DFT results

MACE-MPA-0 (machine-learned potential) predicts that hexagonal As1 Cl2 Na1 Sr2 (P-6m2) (remark: doubtful: the cell is unstable against strain in DFT) has an elastic constant C11 of 41.87 GPa, an elastic constant C12 of 29.17 GPa, an elastic constant C13 of 8.45 GPa, an elastic constant C33 of 72.25 GPa and an elastic constant C44 of -2.20 GPa.

MACE-MPA-0 (machine-learned potential) gives SnPbSTe (R3m) an elastic constant C11 of 42.32 GPa, an elastic constant C12 of 46.61 GPa, an elastic constant C13 of 6.92 GPa, an elastic constant C33 of 9.33 GPa and an elastic constant C44 of 8.12 GPa.

PET-OMat-S (machine-learned potential) gives bcc metallic silver an elastic constant C11 of 84.32 GPa, an elastic constant C12 of 90.93 GPa and an elastic constant C44 of 51.01 GPa.

MACE-MPA-0 (machine-learned potential) predicts that cubic Al1 C1 Zn1 (F-43m) (remark: doubtful: the cell is unstable against strain in DFT) has an elastic constant C11 of 202.6 GPa, an elastic constant C12 of 88.42 GPa and an elastic constant C44 of -747.5 GPa.

PET-OMAD-S+D3(BJ) (machine-learned potential) predicts that RbMg2AsSe (I-4m2) has an elastic constant C11 of 39.51 GPa, an elastic constant C12 of 45.28 GPa, an elastic constant C13 of 14.79 GPa, an elastic constant C33 of 69.66 GPa and an elastic constant C44 of -8.29 GPa.

DFT (r2SCAN) gives B2 NiGa (Pm-3m) (remark: doubtful) an elastic constant C11 of 199.8 GPa and a Poisson's ratio (Hill average) of 0.370.

MACE-MPA-0 (machine-learned potential) gives Pb4SSeTe2 (P3m1) an elastic constant C11 of 29.95 GPa, an elastic constant C12 of 36.08 GPa, an elastic constant C13 of 11.67 GPa, an elastic constant C33 of 40.87 GPa and an elastic constant C44 of 7.61 GPa.

MACE-MPA-0 (machine-learned potential) gives cubic As1 Ni1 Re1 (F-43m) an elastic constant C11 of 123.7 GPa, an elastic constant C12 of 197.0 GPa and an elastic constant C44 of -114.4 GPa.

MACE-MPA-0 (machine-learned potential) gives fcc elemental tantalum (remark: doubtful: the cell is unstable against strain in DFT) an elastic constant C11 of 85.88 GPa, an elastic constant C12 of 230.7 GPa and an elastic constant C44 of -9.10 GPa.

DFT (r2SCAN) predicts that trigonal Au3 Na1 Se2 (P-3m1) has an elastic constant C11 of 27.15 GPa, an elastic constant C12 of 26.65 GPa, an elastic constant C13 of 14.59 GPa, an elastic constant C33 of 21.91 GPa and an elastic constant C44 of 9.07 GPa.

SevenNet-0 (machine-learned potential) predicts that tetragonal Mg1 Pd2 Sn2 (P4/nmm) has an elastic constant C11 of 50.25 GPa, an elastic constant C12 of 98.61 GPa, an elastic constant C13 of 73.91 GPa, an elastic constant C33 of 125.0 GPa and an elastic constant C44 of 2.32 GPa.

PET-MAD-S 1.6 (machine-learned potential) predicts that rhombohedral Au1 Pd4 Zn2 Zr1 (R-3m) has an elastic constant C11 of 173.0 GPa, an elastic constant C12 of 130.3 GPa, an elastic constant C13 of 97.00 GPa, an elastic constant C33 of 201.3 GPa and an elastic constant C44 of 11.83 GPa.

RPBE gives YMoSi (P4/nmm) (remark: doubtful: the cell is unstable against strain in DFT) an elastic constant C11 of 134.2 GPa, an elastic constant C12 of 148.3 GPa, an elastic constant C13 of 61.15 GPa, an elastic constant C33 of 182.3 GPa and an elastic constant C44 of 74.65 GPa.

PET-OMat-S (machine-learned potential) predicts that tetragonal Cl1 Cu1 Mg1 P1 (P4/mmm) (remark: doubtful: the cell is unstable against strain in DFT) has an elastic constant C11 of 55.56 GPa, an elastic constant C12 of 80.06 GPa, an elastic constant C13 of 43.17 GPa, an elastic constant C33 of 185.8 GPa and an elastic constant C44 of 40.12 GPa.

PET-OMAD-S (machine-learned potential) gives anatase-type zirconium oxide an elastic constant C11 of 320.0 GPa, an elastic constant C12 of 105.8 GPa, an elastic constant C13 of 136.8 GPa, an elastic constant C33 of 205.1 GPa and an elastic constant C44 of 0.16 GPa.

PBE+D3(BJ) gives tetragonal O2 Sn1 Zn1 (P4mm) (remark: doubtful: the cell is unstable against strain in DFT) an elastic constant C11 of 90.62 GPa, an elastic constant C12 of 83.85 GPa, an elastic constant C13 of 9.58 GPa, an elastic constant C33 of 20.40 GPa and an elastic constant C44 of -5.14 GPa.